[hybrid DFT (HSE06)] w-aluminum nitride, Li–O defect pair (Li_{Al}–O_{N}), charge 0, spin 1/2, about Cs symmetry, nucleus: Al with 4 N at 1.87 to 1.89 Å, 1.89 Å from the atom with the most spin (remark: the isotropic part lacks core polarization): principal ²⁷Al hyperfine value (smallest in size) = -24.1 MHz, principal ²⁷Al hyperfine value (middle in size) = -27.5 MHz, principal ²⁷Al hyperfine value (largest in size) = -28.4 MHz
[hybrid DFT (HSE06)] α-aluminium oxide [R3̄c], Co-on-Al substitution (Co_{Al}), charge -1, spin 3/2, about C3 symmetry, nucleus: Al with 6 O at 1.89 to 1.93 Å, 2.7 Å from the atom with the most spin (remark: the isotropic part lacks core polarization): principal ²⁷Al hyperfine value (smallest in size) = -1.11 MHz, principal ²⁷Al hyperfine value (middle in size) = -1.11 MHz, principal ²⁷Al hyperfine value (largest in size) = 1.71 MHz